{"compound": "otavite (CdCO3)", "method": "r2SCAN", "Fröhlich α (electrons)": 3.53, "electron-polaron binding energy Eb [meV]": 152, "electron polaron effective mass [m₀]": 1.4, "Fröhlich α (holes)": 6.30, "mean longitudinal optical phonon energy [meV]": 43}
{"compound": "Ca3Ga2P4", "space_group": "Pnnm", "method": "r2SCAN", "Fröhlich α (electrons)": 0.789, "electron-polaron binding energy Eb [meV]": 29, "electron polaron effective mass [m₀]": 0.43, "Fröhlich α (holes)": 0.710, "hole-polaron binding energy Eb [meV]": 26, "effective mass of the hole polaron [m₀]": 0.46}
{"compound": "BaYAgTe3", "space_group": "P2_1/m", "method": "r2SCAN+rVV10 and r2SCAN", "Fröhlich α (electrons)": 1.21, "electron-polaron binding energy Eb [meV]": 23, "electron polaron effective mass [m₀]": 0.54, "Fröhlich α (holes)": 1.34, "hole-polaron binding energy Eb [meV]": 25, "effective mass of the hole polaron [m₀]": 0.65}
{"compound": "chalcopyrite MgSnAs2", "method": "r2SCAN+rVV10 and r2SCAN", "Fröhlich α (electrons)": 0.129, "electron-polaron binding energy Eb [meV]": 4.1, "electron polaron effective mass [m₀]": 0.094, "Fröhlich α (holes)": 0.252, "hole-polaron binding energy Eb [meV]": 8.2, "mean longitudinal optical phonon energy [meV]": 32}
{"compound": "Cu2HfTe2S", "space_group": "C2/m", "method": "r2SCAN", "Fröhlich α (electrons)": 0.501, "electron-polaron binding energy Eb [meV]": 11, "electron polaron effective mass [m₀]": 1.1, "Fröhlich α (holes)": 0.309, "hole-polaron binding energy Eb [meV]": 6.6, "effective mass of the hole polaron [m₀]": 0.36}
{"compound": "ordered In0.25Ga0.75N", "space_group": "P-43m", "method": "r2SCAN", "Fröhlich α (electrons)": 0.335, "electron-polaron binding energy Eb [meV]": 28, "electron polaron effective mass [m₀]": 0.14, "Fröhlich α (holes)": 0.968, "hole-polaron binding energy Eb [meV]": 83, "effective mass of the hole polaron [m₀]": 1.5}
{"compound": "Ca2MgSbAs", "space_group": "Cmc2_1", "method": "r2SCAN+rVV10 and r2SCAN", "Fröhlich α (electrons)": 0.761, "electron-polaron binding energy Eb [meV]": 21, "electron polaron effective mass [m₀]": 0.40, "Fröhlich α (holes)": 1.18, "hole-polaron binding energy Eb [meV]": 33, "effective mass of the hole polaron [m₀]": 1.2}
{"compound": "Cu4HfS4", "space_group": "I-42m", "method": "r2SCAN", "Fröhlich α (electrons)": 0.367, "electron-polaron binding energy Eb [meV]": 10, "electron polaron effective mass [m₀]": 0.56, "Fröhlich α (holes)": 0.757, "hole-polaron binding energy Eb [meV]": 21, "effective mass of the hole polaron [m₀]": 3.2}
{"compound": "Sb2Se3", "space_group": "C2/m", "method": "r2SCAN+rVV10 and r2SCAN", "Fröhlich α (electrons)": 0.473, "electron-polaron binding energy Eb [meV]": 8.6, "electron polaron effective mass [m₀]": 0.18, "mean longitudinal optical phonon energy [meV]": 18}
{"compound": "ordered Sr0.5Ca0.5As", "space_group": "P-62m", "method": "r2SCAN+rVV10 and r2SCAN", "Fröhlich α (electrons)": 0.795, "electron-polaron binding energy Eb [meV]": 21, "electron polaron effective mass [m₀]": 0.32, "Fröhlich α (holes)": 0.799, "hole-polaron binding energy Eb [meV]": 21, "effective mass of the hole polaron [m₀]": 0.62}
{"compound": "alpha-SrAl2O4", "method": "r2SCAN", "Fröhlich α (electrons)": 2.89, "electron-polaron binding energy Eb [meV]": 153, "electron polaron effective mass [m₀]": 0.79, "Fröhlich α (holes)": 9.58, "mean longitudinal optical phonon energy [meV]": 51}
{"compound": "HfTi2Pd4Sb4", "space_group": "I-42m", "method": "r2SCAN", "Fröhlich α (electrons)": 0.269, "electron-polaron binding energy Eb [meV]": 7.0, "Fröhlich α (holes)": 0.173, "hole-polaron binding energy Eb [meV]": 4.5, "effective mass of the hole polaron [m₀]": 0.73, "mean longitudinal optical phonon energy [meV]": 26}
{"compound": "AuAlSe2", "space_group": "Ibam", "method": "r2SCAN+rVV10 and r2SCAN", "Fröhlich α (electrons)": 0.240, "electron-polaron binding energy Eb [meV]": 10, "electron polaron effective mass [m₀]": 0.30, "Fröhlich α (holes)": 0.257, "hole-polaron binding energy Eb [meV]": 11, "effective mass of the hole polaron [m₀]": 0.32}
{"compound": "SrMg3SnN4", "space_group": "Cm", "method": "r2SCAN", "Fröhlich α (electrons)": 1.05, "electron-polaron binding energy Eb [meV]": 48, "electron polaron effective mass [m₀]": 0.26, "Fröhlich α (holes)": 3.23, "hole-polaron binding energy Eb [meV]": 157, "mean longitudinal optical phonon energy [meV]": 45}
{"compound": "rock-salt RbBr", "space_group": "Fm-3m", "method": "r2SCAN+rVV10 and r2SCAN", "Fröhlich α (electrons)": 3.34, "electron-polaron binding energy Eb [meV]": 56, "electron polaron effective mass [m₀]": 0.77, "Fröhlich α (holes)": 8.37, "mean longitudinal optical phonon energy [meV]": 16}
{"compound": "LiHSO4", "space_group": "P2_1/c", "method": "r2SCAN+rVV10 and r2SCAN", "Fröhlich α (electrons)": 2.52, "electron-polaron binding energy Eb [meV]": 207, "electron polaron effective mass [m₀]": 1.0, "mean longitudinal optical phonon energy [meV]": 79}